DFT results

Calculations on neutral interstitial tantalum (Taᵢ) in hexagonal Ta₄SnC₂As in P6̄m2 (32-atom cell, μ_i = μ_i(pure element)) with PBEsol yield a defect formation energy of 5.59 eV.
Calculations on a neutral zinc vacancy defect (VZn) (5-fold site) in tetragonal Ba₂MgZn₃Ga₄ in P4̄m2 (30-atom cell, μ_i = μ_i(pure element)) with LDA (remark: doubtful: it includes the strain energy of another functional's geometry) yield a defect formation energy of 1.18 eV.
With LDA, we obtain for neutral hydrogen at an interstitial site (Hᵢ) in tetragonal GaB₄P₄Sb in I4̄ (30-atom cell, μ_i = μ_i(pure element)) (remark: doubtful: it includes the strain energy of another functional's geometry) a defect formation energy of 1.45 eV.
Calculations on a neutral zirconium vacancy defect (VZr) (13-fold site) in trigonal Zr₆CoAs₂ in P31m (27-atom cell, μ_i = μ_i(pure element)) with PBEsol yield a defect formation energy of 3.07 eV.
With r²SCAN+rVV10, we obtain for a neutral copper vacancy defect (VCu) in tetragonal Li₂Cu₂TiS₄ in I4̄2m (36-atom cell, μ_i = μ_i(pure element)) a defect formation energy of 1.35 eV.
Calculations on a neutral boron-on-phosphorus antisite defect (BP) in trigonal Ga₃BN₃P in P3m1 (32-atom cell, μ_i = μ_i(pure element)) with PET-OMat-S (machine-learned potential) yield a defect formation energy of 3.31 eV.
With MACE-MPA-0 (machine-learned potential), we obtain for a neutral O vacancy (site 3 of 4) in ZnTiNb2O8 in P2 (24-atom cell, from the pure elements) a defect formation energy of 5.20 eV.
Calculations on a neutral vanadium-on-chromium antisite defect (next to 8 Cr) in cubic V₃Cr₅ in Im3̄m (32-atom cell, Cr-rich growth conditions) with PBEsol yield a defect formation energy of 0.14 eV.
Calculations on a neutral nitrogen vacancy defect (VN) (site 5 of 8) in monoclinic Y₃In₃Ga₂N₈ in Pm (32-atom cell, μ_i = μ_i(pure element)) with PBEsol yield a defect formation energy of 1.70 eV.
Calculations on a neutral Co interstitial in CoNiCuAl2 in P3m1 (30-atom cell, from the pure elements) with r²SCAN+rVV10 (remark: doubtful: it includes the strain energy of another functional's geometry) yield a defect formation energy of -1.25 eV.
Calculations on neutral copper at an interstitial site (Cuᵢ) in rhombohedral MnCr₂GeS₆ in R3 (30-atom cell, μ_i = μ_i(pure element)) with PBEsol yield a defect formation energy of 0.66 eV.
Calculations on a neutral chlorine vacancy defect (VCl) in tetragonal LuSb₂O₄Cl in P4/mmm (32-atom cell, μ_i = μ_i(pure element)) with r²SCAN yield a defect formation energy of 3.03 eV.
With PBEsol, we obtain for a neutral Zr vacancy (next to 12 Al, 3 Y and 1 Zr) in YZr3Al8 in R3m (36-atom cell, from the pure elements) a defect formation energy of 2.00 eV.
Calculations on a neutral Pd-on-Cu antisite in Hf4PdCu in Cmmm (36-atom cell, from the pure elements) with PET-MAD-S 1.6 (machine-learned potential) yield a defect formation energy of -1.05 eV.
With r²SCAN, we obtain for neutral hydrogen at an interstitial site (Hᵢ) in tetragonal Ag₆ZnGa in P4/mmm (32-atom cell, μ_i = μ_i(pure element)) a defect formation energy of 0.83 eV.
With PBEsol, we obtain for a neutral yttrium vacancy defect (VY) in tetragonal LaYPd₆ in P4/mmm (32-atom cell, μ_i = μ_i(pure element)) (remark: doubtful) a defect formation energy of 5.85 eV.
With PET-OMAD-S (machine-learned potential), we obtain for a neutral S vacancy (site 4 of 7) in Hf3TaS7Se in P3m1 (36-atom cell, from the pure elements) (remark: doubtful: it includes the strain energy of another functional's geometry) a defect formation energy of 2.32 eV.
With r²SCAN, we obtain for a neutral silicon vacancy defect (VSi) (site 4 of 8) in monoclinic Si₄C₃Ge in Pm (32-atom cell, μ_i = μ_i(pure element)) a defect formation energy of 0.92 eV.
Calculations on a neutral zinc-on-magnesium antisite defect (ZnMg) in tetragonal MgLaZn₂In in I4̄m2 (25-atom cell, μ_i = μ_i(pure element)) with r²SCAN yield a defect formation energy of 0.02 eV.
Calculations on a neutral Se interstitial in WMo3Se5Te3 in Pm (24-atom cell, from the pure elements) with HSE06 (remark: doubtful: it includes the strain energy of another functional's geometry) yield a defect formation energy of 2.52 eV.
Calculations on a neutral oxygen vacancy defect (VO) (4-fold site) in orthorhombic Li₂SiO₃ in Cmc2₁ (36-atom cell, μ_i = μ_i(pure element)) with r²SCAN yield a defect formation energy of 6.14 eV.
With PBEsol, we obtain for a neutral barium vacancy defect (VBa) in tetragonal BaAgIn₆ in P4/mmm (32-atom cell, μ_i = μ_i(pure element)) (remark: doubtful) a defect formation energy of 3.10 eV.
Calculations on neutral nitrogen at an interstitial site (Nᵢ) in trigonal La₃RhAl₃Ge₂ in P31m (27-atom cell, μ_i = μ_i(pure element)) with BEEF-vdW (remark: doubtful: it includes the strain energy of another functional's geometry) yield a defect formation energy of -0.52 eV.
With HSE06, we obtain for a neutral Cd-on-Zn antisite in Zn2CdTe3 in Cmc21 (36-atom cell, from the pure elements) (remark: doubtful: it includes the strain energy of another functional's geometry) a defect formation energy of 0.15 eV.